ZnFeVO4 (Imma)
functional: r2SCAN+U
density: 5.25 g/cm³
energy above competing phases: -2 meV/atom

NiMn2Fe2Se5 (C2, monoclinic)
functional: r2SCAN
volume: 22.8 Å³ per atom

Cs2MgAs2 (P3121)
functional: r2SCAN
formation energy: -0.51 eV per atom

Pb2GaTaO6 (Fm-3m, cubic)
functional: DD-r2SCANH with spin-orbit coupling
theoretical band gap: 3.90 eV

TiI2F2 (R3, rhombohedral)
functional: r2SCAN+rVV10
volume: 27.1 Å³ per atom

Ta3Cr3BeP2 (P-62m)
functional: r2SCAN
bulk modulus: 229 GPa

CaPt(OH)6 (P-31c)
functional: r2SCAN+rVV10
density: 4.21 g/cm³
cohesive energy: 4.14 eV/atom

CaNiGeH (P4/nmm, tetragonal)
functional: r2SCAN
theoretical band gap: 0.00 eV

Ba2TiSnO6 (Fm-3m, cubic)
functional: r2SCAN
electronic permittivity by r2SCAN: 4.86

ZrB6 (Pm-3m, cubic)
functional: PBE
bulk modulus: 179 GPa

TiMnCoSn (R-3m), double counting: fixed, kelvin: 600
functional: PBEsol+DMFT at 600 K with a fixed double counting
magnetic ions' share of the states at the poorer edge of the gap by DMFT, taken as 0 if there is no gap or a wide band sets it: 0.0 %

Ba3AlS4Cl (I4/mcm, tetragonal)
functional: PBE
net magnetic moment: 0.00 μB per atom

USc2Hf2Pt5 (Cmcm, orthorhombic)
functional: r2SCAN
largest atomic moment: 2.02 μB
magnetisation: 0.00 T
size of the spin polarisation at Fermi level: 0.0 %
lead of parallel spins over the best other order: -12 meV per magnetic atom

Ca2BN2(N3) (P4/mmm)
functional: HSE06
theoretical band gap: 2.96 eV

Th(SO4)(SeO4) (I-4m2, tetragonal)
functional: r2SCAN
formation energy: -1.89 eV per atom

germanium diselenide (P42/nmc, tetragonal)
functional: r2SCAN+D4
net magnetic moment: 0.00 μB per atom

lithium fluorosulfonate (P63, hexagonal)
functional: r2SCAN
net magnetic moment: 0.00 μB per atom

BaThI6 (R-3)
functional: r2SCAN
density: 4.65 g/cm³
energy above competing phases: 30 meV/atom
cohesive energy: 3.58 eV/atom

KCrVF6 (Pmmm, orthorhombic)
functional: r2SCAN+U
volume: 14.1 Å³ per atom

Lu3O4Cl (Cmcm, orthorhombic)
functional: HSE06
theoretical least direct gap: 5.63 eV

Pb2MnTeO6 (Fm-3m, cubic)
functional: r2SCAN
magnetisation μ0M in r2SCAN: 0.00 T

Li5Mn3F12 (P1, triclinic)
functional: r2SCAN+U
density: 3.36 g/cm³
energy above competing phases: 24 meV/atom

As2Se2S (P21/c, monoclinic)
functional: HSE06+D3
theoretical band gap: 1.81 eV
experiment: As2Se2S (amorphous): optical gap 1.94 eV

Ag7Hg2Cl11 (C2/m, monoclinic)
functional: r2SCAN
theoretical band gap: 0.71 eV